Simulation summary

freestanding (100) film of orthorhombic TiO2 (brookite, space group Pbca) with a thickness of 6 cation layers, reference cell for hkl: 9.2 × 5.4 × 5.1 Å, adsorbate loading per face: 1 H2O per 28 Å²
functional: one-shot HSE06 on r2SCAN+rVV10 orbitals and geometries
remark: not checked against measurements; sensitive to the arrangement of H; one-shot gaps come out too wide in this compound; the k-mesh can miss a band edge
electron affinity (from the bulk band edge, mean of both faces): 3.90 eV

free-standing (011) slab of monoclinic (P21/c) ZrO2 with 8 cation layers, in-plane lattice: relaxed, reference area: as cut, surfaces: bare
functional: one-shot HSE06 on r2SCAN+rVV10 orbitals and geometries
remark: not checked against measurements; the k-mesh can miss a band edge
electron affinity (from the bulk band edge, mean of both faces): 1.87 eV

a free-standing (011) film of 12 cation layers cut from non-polar orthorhombic (Pbcn) HfO2, indexed on a 4.9 × 5.7 × 5.2 Å cell, bare
functional: one-shot HSE06 on r2SCAN+rVV10 orbitals and geometries
remark: not checked against measurements; the k-mesh can miss a band edge
electron affinity (from the bulk band edge, mean of both faces): 2.16 eV

a free-standing (-111) film of 2 cation layers cut from monoclinic (P21/c) Hf0.5Zr0.5O2, Hf and Zr in alternate planes, with 4 × (O replaced by 2 F) on each face per 44 Å² cell
functional: one-shot HSE06 on r2SCAN+rVV10 orbitals and geometries
remark: not checked against measurements; it may have no barrier to the lower form; only metastable; the k-mesh can miss a band edge
electron affinity (from the bulk band edge, face with the higher vacuum level): 5.51 eV
electron affinity (from the bulk band edge, face with the lower vacuum level): 4.96 eV

a free-standing (110) film of 9 cation layers cut from cubic (fluorite, Fm-3m) CeO2, bare
functional: r2SCAN+rVV10
remark: not checked against measurements; the k-mesh can miss a band edge
electron affinity (from the bulk band edge, mean of both faces): 3.32 eV